Computed values

Q: What does r2SCAN+rVV10 give for Lu2HBr2 (space group R-3m)?
A: The largest atomic moment is 0.08 μB, the magnetisation is 0.07 T, the size of the spin polarisation at Fermi level is 90 % and the lead of parallel spins over the best other order is 42 meV per magnetic atom.

Q: What does hybrid DFT (HSE06) give for PdBrCl (space group P2_1)?
A: The calculated band gap is 1.8 eV.

Q: What does DFT (r2SCAN) give for Na4LiMg2AlF12 (space group P21)?
A: The volume is 11 Å³ per atom.

Q: What does PBEsol, with HSE06's band energies give for CsMgH3 (space group R-3m) (carriers: holes)?
A: The acoustic phonons' share of the holes' resistance, to the nearest 5% is 10 % and the holes' density-of-states mass on HSE06's bands is 3.19 mₑ.

Q: What does r2SCAN+rVV10 give for MoO3·2H2O (space group P21)?
A: The volume is 9 Å³ per atom.

Q: What does DFT (r2SCAN) give for NaZnBi (space group P4/nmm)?
A: The net magnetic moment is 0.0 μB per atom.

Task: estimate the r2SCAN+rVV10 result for K2NiPt2Te4 (space group Fmmm).
Answer: net magnetic moment 0.0 μB per atom

Task: estimate the evGW0 from r2SCAN result for KIO3 (space group Pna21).
Answer: least direct gap by evGW0 5.73 eV
In experiments on KIO3 (P1), the optical gap is 4.02 eV (single crystal, 298 K, optical absorption edge).

Task: estimate the hybrid DFT (HSE06) result for RaBaZnN2 (space group P4/mmm) (carriers: both).
Answer: complexity factor of the holes in HSE06 1.7, assured complexity factor of the holes in HSE06 1.7, least vertical distance from the holes' band to the next, near its edge, in HSE06 0.47 eV, contrast between the electrons' and the holes' directions in HSE06 28.9 and mean mass of the heavier carrier in HSE06 0.77 mₑ

Q: What does DFT (r2SCAN) give for LiCa2BC2 (space group P4_2/mnm)?
A: The formation energy is -0.2 eV per atom.

Q: What does DFT (PBEsol) give for LiGaH4 (space group Cmcm)?
A: The density is 2.11 g/cm³.

Task: estimate the DFT (r2SCAN) result for CsBr3 (space group Pnma).
Answer: volume 40 Å³ per atom